DFT results

We ran GGA-PBE on tetragonal NbTiO4 (space group I-4m2) and found that its volume is 12.6 Å³ per atom.
When Ga3PAsSb (space group P3m1) is calculated with GGA-PBE, the density is 4.877 g/cm³, the mean distance to the nearest neighbour is 2.468 Å, the lattice constant a is 4.122 Å, the lattice constant c is 10.11 Å and the mean distance from the Ga site to its 4 nearest neighbours is 2.528 Å.
When gamma-Fe is calculated with GGA-PBE (remark: not the ground state), the density is 8.801 g/cm³, the mean distance to the nearest neighbour is 2.461 Å, the lattice constant a is 3.480 Å and the mean distance from the Fe site to its 12 nearest neighbours is 2.461 Å. As measured, it has a density of 7.65 g/cm³ (γ, fcc, high-temperature phase) and a = 3.647 Å (γ (fcc), phase stable 912-1394 C).
When alpha-SnSe (space group Pnma) is calculated with r2SCAN+rVV10, the energy relative to the Cmcm structure is -15.48 meV/atom.
When MgCdTe2 (space group P-4m2) is calculated with PBE+D3(BJ), the volume is 34.4 Å³ per atom.
When tetragonal ordered Cd0.25Hg0.75Br2 (space group P-42m) is calculated with r2SCAN+D3(BJ) (remark: doubtful: it includes the strain energy of another functional's geometry), the formation energy is -0.80 eV per atom.
When a sheet of GeSSe (-3% biaxial strain in its plane) is calculated with HSE (remark: doubtful: the result may owe much to the strain of another method's geometry), the calculated smallest direct gap is 1.272 eV.
We ran SevenNet-0 (machine-learned potential) on Hf2V2Si3Ge (space group Pm) (+1.6% biaxial strain in the (001) plane) and found that its volume is 15.6 Å³ per atom.